Computed values

- protolytic elimination of HCl from VCl4 + H2O2 to form V(OOH)Cl3 in the gas phase: ωB97M-V//ωB97X-D3(BJ) (remark: this method missed its lab check on transition metals' reaction enthalpies) reaction enthalpy at 298 K -22.0 kJ/mol, Gibbs energy of reaction at 100 °C and 1 bar -19.3 kJ/mol, Gibbs energy of reaction at 200 °C and 1 bar -18.9 kJ/mol, Gibbs energy of reaction at 300 °C and 1 bar -18.8 kJ/mol, Gibbs energy of reaction at 400 °C and 1 bar -18.8 kJ/mol
- 2H-AlN, point defect Au_{Al}, charge 0, spin 1, about C1 symmetry, nucleus: Au with 4 N at 2.11 to 2.18 Å, part of the defect and with the most spin: r2SCAN on HSE06 geometries net spin on the atom (in its Voronoi cell) 0.619 electrons
- O3* → O2* + O* on Ru(10-15) at a p-cymene precoverage of 0.6 nm⁻², 1.69 nm² cell, cymene: p-cymene: r2SCAN+rVV10//rev-vdW-DF2 (remark: the same calculation in rev-vdW-DF2 missed its lab check on clean surfaces' barriers; an adsorbed state may be short-lived; it may split as it lands; the search may have missed a lower arrangement of the layer; no saddle, as the path falls straight to the products; a reactant or product has no intact minimum) energy of the proposed path's top above the separately adsorbed products 3.82 eV
- bare anatase TiO2(101) surface, reaction Ti(CF3COO)* + CF3COOH(g) → Ti(CF3COO)2* + H* (on O) at a top Ti atom (originally bonded to 5 O), 1.55 nm² supercell: RPBE//r2SCAN+rVV10 (remark: not checked against measurements; a state may be metastable) reaction energy of the ligand's uptake 0.31 eV
- interstitial Zn near the interface of amorphous HfO2 on amorphous In3GaZn2O8, 2.7 Å into the amorphous In3GaZn2O8 from interface 2, bonded to 4 O at charge +2: TASK (remark: one site in one model; shallow levels aren't counted) stable charge across the gap of amorphous In3GaZn2O8 2 e
- Sb monomer on Fe(100): RPBE (remark: the same calculation in r2SCAN+rVV10 missed its lab check on barriers) hopping diffusion barrier in the easiest direction 0.891 eV, barrier for exchange with a surface atom 1.066 eV
- CH3N(CH3)CH2C(CH3)O adsorbed on Al/Cu-terminated η2-CuAl(001) (axes b < c < a): detailed balance with unit sticking on r2SCAN+rVV10//rev-vdW-DF2 (remark: the same calculation in rev-vdW-DF2 missed its lab check on binding energies) log10 of the desorption rate constant in s⁻¹ (200 °C) -10.1, log10 of the desorption rate constant in s⁻¹ (300 °C) -4.8, log10 of the desorption rate constant in s⁻¹ (400 °C) -1.1
- bare monoclinic HfO2(-111), reaction ZrCp(NMe2)3 → Zr(C5H5)(NMe2)2* + NMe2* (dissociative adsorption), 1.31 nm² supercell: r2SCAN+rVV10 length of the new Zr-O bond in the product 1.97 Å, length of the new N-Hf bond in the product 2.09 Å
- α-cristobalite SiO2(101) surface with 4.9 single silanol groups per nm², band of the bend of OH bonded to Si and Zr (mixed with the Si-O stretch of OH bonded to Si; one mode per cell) at the reacting site before the step Zr-O-H* + Hf(NMe2)4 → Zr-O-Hf(NMe2)3* + HNMe2 (earlier: ZrCl4 binds at O-H and loses Cl as HCl, then H2O replaces the grafted group's Cl with OH, releasing HCl (three times)), 1.6 nm² surface cell: DFT-PBEsol (remark: not checked against measurements; rough, from few k-points) infrared intensity (per cell, summed over both in-plane directions) 250 km/mol
- α-Al2O3 (space group R-3c, no. 167), Ga_{Al}-V_{Al}, charge -2, spin 1/2, about C1 symmetry, nucleus: Al with 6 O at 1.83 to 1.96 Å, 1.86 Å from the atom with the most spin: DFT-HSE06 (remark: the isotropic part lacks core polarization) principal ²⁷Al hyperfine value (smallest in size) -22.7 MHz, principal ²⁷Al hyperfine value (middle in size) -26.2 MHz, principal ²⁷Al hyperfine value (largest in size) -27.0 MHz
- OsAl (space group Pm-3m), Cu migration by the vacancy mechanism, on Al's site, paired with a vacancy of Al: DFT-r2SCAN Bader charge of Cu (at the transition state) -0.93 e, magnetic moment of Cu (at the transition state) 0.01 μB, relaxation volume (at the transition state) 0.8 Å³, shortest Cu-Al distance (at the transition state) 2.31 Å, shortest Cu-Os distance (at the transition state) 2.60 Å
- amorphous InZnO_x (In/Zn = 1/2), Zn atom (bonded to 4 O; 3.02 Å from the defect) at an O vacancy (charge +2; the missing O was bonded to 1 In and 3 Zn; nearest metals Zn at 2.5 Å, In at 2.8 Å, Zn at 2.9 Å, Zn at 3.0 Å and Zn at 3.1 Å): HSE06 on r2SCAN geometries (remark: such values missed their lab check; a learned potential made the glass) quadrupole coupling C_Q of ⁶⁷Zn -24.9 MHz
- Pb monomer on Rh(100): r2SCAN+rVV10 (remark: the program warned about an electronic state) distance to the nearest Rh atom (at the easiest hop's saddle) 2.65 Å, height above the clean surface's outermost atom (at the easiest hop's saddle) 2.26 Å, Bader charge (at the easiest hop's saddle) 0.53 e, magnitude of its Hirshfeld spin moment (at the easiest hop's saddle) 0.00 μB
- TaN (space group P-6m2, no. 187), suspended (0001)-oriented film, 3.03 nm in thickness,, 21 atomic layers, Ta-terminated on both sides, T = 300 K, transport along [1-100]: PBEsol on rescaled r2SCAN geometries (remark: not checked against measurements; functionals differ widely on its moments) ballistic conductance per width (Fermi level shifted by -0.2 eV) 11.7 G₀/nm, ballistic conductance per width (Fermi level shifted by -0.1 eV) 10.9 G₀/nm, ballistic conductance per width (Fermi level shifted by +0.1 eV) 8.14 G₀/nm, ballistic conductance per width (Fermi level shifted by +0.2 eV) 7.10 G₀/nm
- c-In2O3, Al_{In}-Zn_{In}, charge 0, spin 1/2, on the In site with 6 O at a mean 2.18 Å and the In site with 6 O at a mean 2.19 Å, about C1 symmetry, nucleus: O with 1 Al at 1.99 Å and 2 In at 2.24 to 2.35 Å, with the most spin: DD-PBE0 on HSE06 geometries (remark: a lower, rearranged state exists) isotropic ¹⁷O hyperfine coupling a -47.2 MHz, axial ¹⁷O hyperfine coupling b (A∥ = a + 2b) -120 MHz, quadrupole coupling eQVzz/h of ¹⁷O -12.8 MHz, net spin on the atom (in its Voronoi cell) 0.801 electrons
- amorphous InGaO_x (In/Ga = 2/1), O atom (bonded to 1 In and 2 Ga; 2.45 Å from the defect) at an O vacancy holding two H (charge 0; as two H on metals; the missing O was bonded to 2 In and 2 Ga; nearest metals In at 1.9 Å, Ga at 2.1 Å, In at 2.1 Å, Ga at 2.9 Å and Ga at 3.4 Å): LAK on r2SCAN geometries (remark: such values missed their lab check; a learned potential made the glass; includes a lasting rearrangement of the glass) quadrupole coupling C_Q of ¹⁷O 5.40 MHz
- Ni(CO)4* on Si-terminated NiSi2(111) precovered by CO* at 5.2 nm⁻², supercell area of 1.15 nm²: r2SCAN+rVV10//rev-vdW-DF2 (remark: the same calculation in rev-vdW-DF2 missed its lab check on clean surfaces) adsorption energy (negative if bound) -0.59 eV, change in adsorption energy from the clean surface (positive if weaker) -0.16 eV
- β-Ga2O3 (space group C2/m, no. 12), C_{O}-Zn_{Ga}, charge 0, spin 1/2, on the Ga site with 4 O at a mean 1.84 Å and the O site with 3 Ga at a mean 1.87 Å, about C1 symmetry, nucleus: Ga with 4 O at 1.80 to 2.00 Å, 2.8 Å from the atom with the most spin: DFT-HSE06 quadrupole coupling eQVzz/h of ⁶⁹Ga 49.9 MHz, field-gradient asymmetry η 0.49, net spin on the atom (in its Voronoi cell) 0.012 electrons, net s spin on the atom (in its PAW sphere) 0.004 electrons, net p spin on the atom (in its PAW sphere) 0.009 electrons, net d spin on the atom (in its PAW sphere) 0.001 electrons
- intermediate in the aqueous cleavage of the Si-H bond of SiH2(CH3)-H (a cluster model of hydrogen-rich SiC or SiCO) by HF2⁻, 3 further explicit waters, etchant at 1 mol/L, associative path; at this point: adduct: ωB97M-V/SMD//B3LYP-D4 Si-H Wiberg bond order (bond to the leaving group) 0.75, intrinsic atomic orbital charge on the central Si 0.90 e, intrinsic atomic orbital charge on the leaving H -0.31 e, Si-F Wiberg bond order (new bond) 0.27
- V_O–H complex near the m-HfO2(001)/a-SiO2 interface, 5.9 Å inside the m-HfO2 layer, measured from interface 1: DFT-HSE06 (remark: one site in one model; includes a wider rearrangement of the stack; its depth differs with its charge; this method missed its lab check) transition level above valence band of monoclinic HfO2 (+1/-1) 5.17 eV
- amorphous InGaO_x (In/Ga = 1/1), O atom (of a hydroxyl; neighbours In at 2.22 Å (which has 5 O), In at 2.23 Å (5 O), In at 2.23 Å (6 O); H at 1.019 Å; 1.02 Å from the defect) at interstitial H (charge +1; as a hydroxyl; nearest metals Ga at 2.4 Å, In at 2.6 Å, In at 2.6 Å, In at 2.7 Å and In at 2.9 Å): r2SCAN with half a core hole (remark: such values missed their lab check; a learned potential made the glass) shift of the onset of the O K-edge absorption (relative to the same atom without the defect) 1.96 eV, shift of the centroid of the O K-edge absorption (relative to the same atom without the defect) 1.68 eV
- amorphous GaZnO_x (Ga/Zn = 2/1), Ga atom (bonded to 5 O at 1.84 to 2.00 Å), pristine, quenched model 4: r2SCAN with semicore states (remark: such values missed their lab check; a learned potential made the glass) quadrupole coupling C_Q of ⁷¹Ga 5.6 MHz
- clean (111) surface of aluminum, Al atom (bonded to O and 2 C) of intact adsorbed AlMe2(OiPr), surface coverage 0.91 nm⁻²: r2SCAN ΔSCF on r2SCAN+rVV10 geometries (remark: not checked against measurements) core-level Al 2p3/2 binding-energy shift (relative to Al bonded to O and 2 C in gaseous AlMe2(OiPr), after adding the adsorbate-free surface's work function) -2.42 eV, initial-state part of the Al 2p3/2 shift (relative to Al bonded to O and 2 C in gaseous AlMe2(OiPr), after adding the adsorbate-free surface's work function) 0.46 eV, final-state (screening) part of the Al 2p3/2 shift (relative to Al bonded to O and 2 C in gaseous AlMe2(OiPr), after adding the adsorbate-free surface's work function) -2.88 eV
- reaction Ru(acac)3* → Ru(acac)2* + acac* on Al-terminated RuAl(100) precovered with 2.5 CH3 per nm², 1.61 nm² cell, acac: acetylacetonate: rev-vdW-DF2 (remark: this method missed its lab check on clean surfaces' barriers; the clean surface's value is doubtful; DFT didn't follow the whole path) energy of the transition state less that on the clean surface, both relative to the gas -0.55 eV
- 3C-SiC (space group F-43m), Te migration by the vacancy mechanism, path: the lowest for long-range travel, on Si's site, paired with a vacancy of Si, charge 0: DFT-r2SCAN (remark: depends on the cell's size; not checked against measurements) lowest principal value of the saddle's elastic dipole less the ground state's orientation average (positive if it expands the crystal) 3.0 eV, middle principal value of the saddle's elastic dipole less the ground state's orientation average (positive if it expands the crystal) 17.5 eV, highest principal value of the saddle's elastic dipole less the ground state's orientation average (positive if it expands the crystal) 29.1 eV
- reaction Ti(N(CH3)2)2Cl2* + Si* → Ti(N(CH3)2)2Cl* + SiCl* on Si/Ti-terminated Ti5Si3(0001): RPBE//rev-vdW-DF2 (remark: the program warned about an electronic state; the barrier may be far too high, as the path may not begin at the reactant's lowest pose; only an estimate, as no saddle converged) activation barrier from the separately adsorbed reactants 0.98 eV
- SiO2 on 4H-SiC(1-100), C atom (bonded to 1 O at 1.52 Å and 3 Si at 1.89 to 1.93 Å; 2.1 Å from the defect's centre; 0.3 Å into the 4H-SiC from the interface) at interstitial H (charge +1; 1.3 Å into the amorphous SiO2 from the interface) in a stack: DFT-HSE06 (remark: one small model of the interface) intrinsic-atomic-orbital (IAO) charge of C (ground state) -0.62 e
- clean (110) surface of tantalum, surface Ta atom (bonded to H and 10 Ta, and to C and Si of the adsorbate; 0.2 Å above the adsorbate-free surface's top heavy atom) beside reacted SiHMe3 (split into C3H9Si (on Ta) and H (on Ta)), surface coverage 0.81 nm⁻²: PBEsol ΔSCF on r2SCAN+rVV10 geometries (remark: its lab check passed, but had no case like this; other products may be lower) core-level Ta 4f7/2 binding energy (from the Fermi level, calibrated to one measured line) 22.08 eV, core-level Ta 4f7/2 binding-energy shift (relative to the substrate's own line) 0.52 eV
- a Ga dangling bond (backed by three As) near the interface of Al2O3 on In0.5Ga0.5As(110), 1.2 Å into the In0.5Ga0.5As from interface 1, the upper (110) face of In0.5Ga0.5As against Al2O3, total charge 0, reaction: Ga-H → bare Ga + H on a nearby anion: HISS (remark: one path at one site in one model; not checked against measurements) forward barrier 2.83 eV, reverse barrier 1.04 eV, reaction energy (final less initial state) 1.78 eV
- layered hexagonal (held flat) GaN with Sr on 12.5% of the cation sites and Hf on 12.5% of the cation sites, stress-free, one quasi-random Ga36Sr6Hf6N48 cell: r2SCAN+rVV10 (remark: not checked against measurements) lattice constant a 3.475 Å, lattice constant c 4.767 Å
- CH3O* → CH3* + O* on Ir(100): rev-vdW-DF2 C-O distance in the transition state (breaking bond) 1.88 Å, magnitude of the transition state's imaginary frequency (rigid slab) 631 cm-1, net Bader charge on the adsorbate in the transition state -0.46 e, zero-point correction to the forward barrier -0.10 eV
- pre-reaction complex of the gas-phase protolysis AlH(CH3)F + HF → AlHF2 + CH4, calculated as a singlet: ωB97X-D3(BJ) Al-C distance (bond that the reaction breaks) 1.94 Å, Al-C Mayer bond order (bond that the reaction breaks) 1.09, H-F distance (bond that the reaction breaks) 0.96 Å, H-F Mayer bond order (bond that the reaction breaks) 0.84, Al-F distance (bond that the reaction forms) 2.09 Å, Al-F Mayer bond order (bond that the reaction forms) 0.33